According to r²SCAN, Cl on O's site next to a vacancy of O in alpha-Al2O3 (space group R-3c) has a binding energy of the complex for Cl_O^{+} + V_O^{2+} → (Cl_O-V_O)^{3+} (positive means attraction) of -0.37 eV, a binding energy of the complex for Cl_O^{+} + V_O^{+} → (Cl_O-V_O)^{2+} (positive means attraction) of -0.22 eV, a binding energy of the complex for Cl_O^{+} + V_O^{0} → (Cl_O-V_O)^{+} (positive means attraction) of 0.29 eV and a binding energy of the complex for Cl_O^{+} + V_O^{-} → (Cl_O-V_O)^{0} (positive means attraction) of 1.57 eV.
According to HSE, the (Cl_O + Hf_Ga) complex in β-Ga2O3 has a binding energy of the complex for Cl_O^{+} + Hf_Ga^{+} → (Cl_O-Hf_Ga)^{2+} (positive means attraction) of -0.89 eV.
At the HSE level, the (Li_Zn + V_In) complex in InGaZnO4 (space group P2/m, No. 10) (an ordered alloy) (remark: the host may rearrange around Li_Zn–v_In(-1); Li_Zn–v_In can rearrange into a lower defect; the host may rearrange around v_In(0)) shows a binding energy of the complex for Li_Zn^{-} + V_In^{0} → (Li_Zn-V_In)^{-} (positive means attraction) of 0.52 eV.
According to HSE, the (Ba_Hf + Mg_Hf) complex in monoclinic HfO2 (space group P21/c, No. 14) (remark: the host may rearrange around Ba_Hf–Mg_Hf(-2); the host may rearrange around Ba_Hf(0)) has a binding energy of the complex for Ba_Hf^{0} + Mg_Hf^{2-} → (Ba_Hf-Mg_Hf)^{2-} (positive means attraction) of 1.84 eV.
According to PBE0, the (Al_Zr + F_O) complex in HfZrO4 (space group Pc, No. 7) (an ordered alloy) has a binding energy of the complex for Al_Zr^{0} + F_O^{+} → (Al_Zr-F_O)^{+} (positive means attraction) of 0.19 eV, a binding energy of the complex for Al_Zr^{-} + F_O^{+} → (Al_Zr-F_O)^{0} (positive means attraction) of 0.56 eV and a binding energy of the complex for Al_Zr^{-} + F_O^{0} → (Al_Zr-F_O)^{-} (positive means attraction) of 0.42 eV.
According to HSE, Al on Ga's site next to Mn on Ga's site in wurtzite GaN (space group P63mc) has a binding energy of the complex for Al_Ga^{0} + Mn_Ga^{2+} → (Al_Ga-Mn_Ga)^{2+} (positive means attraction) of -0.04 eV, a binding energy of the complex for Al_Ga^{0} + Mn_Ga^{+} → (Al_Ga-Mn_Ga)^{+} (positive means attraction) of 0.03 eV, a binding energy of the complex for Al_Ga^{0} + Mn_Ga^{0} → (Al_Ga-Mn_Ga)^{0} (positive means attraction) of 0.04 eV and a binding energy of the complex for Al_Ga^{0} + Mn_Ga^{-} → (Al_Ga-Mn_Ga)^{-} (positive means attraction) of 0.04 eV.
According to HSE, the (S_Si + Te_Si) complex in diamond cubic Si has a binding energy of the complex for S_Si^{+} + Te_Si^{+} → (S_Si-Te_Si)^{2+} (positive means attraction) of 1.87 eV, a binding energy of the complex for S_Si^{0} + Te_Si^{+} → (S_Si-Te_Si)^{+} (positive means attraction) of 1.97 eV and a binding energy of the complex for S_Si^{0} + Te_Si^{0} → (S_Si-Te_Si)^{0} (positive means attraction) of 1.94 eV.
According to HSE, the (Ca_Zr + Si_Zr) complex in baddeleyite (ZrO2) (remark: the host may rearrange around Ca_Zr–Si_Zr(0); the host may rearrange around Ca_Zr(0)) has a binding energy of the complex for Fermi level at the host's own trapped hole's level (positive means attraction) of 0.61 eV and a binding energy of the complex for neutral defects (positive means attraction) of 1.19 eV.
At the HSE level, Al on Si's site next to interstitial Cu in α-quartz SiO2 (space group P3221) (remark: the host may rearrange around Al_Si–Cu_i(-2); the host may rearrange around Cu_i(-1)) shows a binding energy of the complex for Al_Si^{-} + Cu_i^{-} → (Al_Si-Cu_i)^{2-} (positive means attraction) of -0.41 eV.
At the PBE0 level, the (Hf_In + W_In) complex in bixbyite In2O3 (space group Ia-3, No. 206) (remark: Hf_In–W_In(+4) may not be converged) shows a binding energy of the complex for Hf_In^{+} + W_In^{3+} → (Hf_In-W_In)^{4+} (positive means attraction) of -0.93 eV.
At the PBE0 level, the (Ca_Al + V_Al) complex in wurtzite AlN (remark: the host may rearrange around Ca_Al–v_Al(0); Ca_Al–v_Al can rearrange into a lower defect; v_Al can rearrange into a lower defect) shows a binding energy of the complex for Ca_Al^{0} + V_Al^{0} → (Ca_Al-V_Al)^{0} (positive means attraction) of 1.49 eV.
According to PBE0, the (N_O + H_i) complex in wurtzite ZnO has a binding energy of the complex for N_O^{0} + H_i^{+} → (N_O-H_i)^{+} (positive means attraction) of 0.39 eV and a binding energy of the complex for N_O^{-} + H_i^{+} → (N_O-H_i)^{0} (positive means attraction) of 1.51 eV.
At the HSE level, the (B_Si + H_i) complex in 4H-SiC shows a binding energy of the complex for E_F at the VBM (positive means attraction) of 2.01 eV, a binding energy of the complex for E_F at midgap (positive means attraction) of 2.30 eV, a binding energy of the complex for E_F at the CBM (positive means attraction) of -0.42 eV and a binding energy of the complex for neutral defects (positive means attraction) of 4.34 eV.
According to HSE, the (N_O + V_O) complex in α-quartz GeO2 (remark: N_O–v_O(-1) has rearranged away from the named sites) has a binding energy of the complex for E_F at the CBM (positive means attraction) of 0.66 eV.